r2SCAN meta-GGA run on trigonal NbMgNaO₄ (P3, #143) finished: volume per atom = 11.6 Å^3/atom
r2SCAN meta-GGA run on tetragonal GaLiO₂ (I4₁/amd, #141) finished: CBM effective mass = 0.37 m₀
perturbation theory (r2SCAN) run on rhombohedral MoSeS (R3m, #160), temperature: 300, bands: hse06, carriers: holes, doping: 19 finished: ε∞ used in AMSET = 12.6
r2SCAN meta-GGA run on triclinic BiLi₅O₅ (P1̄, #2) finished: heat of formation = -1.78 eV atom⁻¹
r2SCAN meta-GGA run on tetragonal Zn₂SrGe₂ (I4/mmm, #139) finished: net magnetic moment μ = 0.00 Bohr magnetons per atom
GGA-PBEsol run on CsCl-type RhMg finished: electrical resistivity of a square nanowire 8 nm wide at 300 K = 13.2 uOhm cm
r2SCAN+rVV10 run on trigonal Ta₂InS₄ (P3m1, #156), wavelength: 633, thickness: 10 finished: chroma C* = 14, solar absorptivity of a planar surface = 52 %, visible light transmittance of a 10 nm thick film = 59 %, bandwidth of hyperbolic dispersion = 0.62 eV
r2SCAN meta-GGA run on fluorite-type NbH₂ (Fm3̄m, #225) finished: line resistivity at 8 nm linewidth and 300 K (square cross-section, r2SCAN) = 24.7 uOhm cm